compound, space group, system, theory, hole conductivity effective mass (directional harmonic mean) [m_e], E(ε) − E(0) [meV per atom], average in-plane stress (σxx + σyy)/2 (tensile > 0) [GPa]
Mg2SnGeN4, Pc, +0.75% biaxial strain in the (100) plane, PBE, 0.520, 1.176, 2.018